rev-vdW-DF2 predicts that orthorhombic Y<sub>4</sub>CuSn<sub>8</sub> in Pmm2 (remark: doubtful) has a density of states within about 0.4 eV of the Fermi energy of 0.375 states/eV per atom.
N12 gives monoclinic Y<sub>8</sub>Au<sub>4</sub>MgInGa<sub>2</sub> in P2/m a density of states within about 0.4 eV of the Fermi energy of 0.830 states/eV per atom.
DFT-r2SCAN predicts that the point defect Br<sub>S</sub> in tetragonal FeRh<sub>2</sub>S<sub>4</sub> in I4<sub>1</sub>/amd (1 in 16) (remark: doubtful) has a density of states within about 0.4 eV of the Fermi energy of 0.485 states/eV per atom, a near-E<sub>F</sub> spin polarization of -12.57 %, a total spin magnetic moment of the cell of 4.643 μB and a largest local spin magnetic moment μ<sub>spin</sub> of 2.458 μB.
HISS gives the neutral point defect Pt<sub>i</sub> in monoclinic Y<sub>2</sub>Pt<sub>6</sub>P in C2/m (36-atom cell) a density of states within about 0.4 eV of the Fermi energy of 0.279 states/eV per atom.
SCAN gives the neutral point defect V<sub>Ta</sub> (next to 3 C and 3 N) in trigonal Ta<sub>2</sub>CN in P-3m1 (32-atom cell) a density of states within about 0.4 eV of the Fermi energy of 0.397 states/eV per atom.
DFT-PBEsol gives the neutral point defect V<sub>Ir</sub> (next to 2 Ir and 10 Ni) in orthorhombic Ir<sub>3</sub>Ni<sub>5</sub> in Cmmm (32-atom cell) a density of states within about 0.4 eV of the Fermi energy of 1.594 states/eV per atom.
DFT-PBEsol gives Ni3Cu5 in Cmmm (remark: doubtful: the average over energy may be far from the value at the Fermi level itself, and can even change the other way) a density of states within about 0.4 eV of the Fermi energy of 1.094 states/eV per atom.
HSE03 predicts that the neutral point defect V<sub>Rh</sub> in orthorhombic HfRhSi in Pnma (24-atom cell) has a density of states within about 0.4 eV of the Fermi energy of 0.516 states/eV per atom.
DFT-PBEsol predicts that the point defect Sr<sub>Ba</sub> in tetragonal BaPt<sub>2</sub>Zn<sub>2</sub> in I4/mmm (1 in 5) has a density of states within about 0.4 eV of the Fermi energy of 0.374 states/eV per atom.
HISS gives a neutral B vacancy in CaRu2Zn2B in P4/mmm (24-atom cell) a density of states within about 0.4 eV of the Fermi energy of 0.517 states/eV per atom.
r2SCAN+SOC gives the neutral point defect V<sub>Ag</sub> in monoclinic Sr<sub>6</sub>AgIn in C2/m (32-atom cell) a density of states within about 0.4 eV of the Fermi energy of 0.953 states/eV per atom.
mTASK gives the neutral point defect Ag<sub>La</sub> (14-fold site) in tetragonal La<sub>5</sub>Ag<sub>2</sub>In in I4/mcm (32-atom cell) a density of states within about 0.4 eV of the Fermi energy of 0.907 states/eV per atom.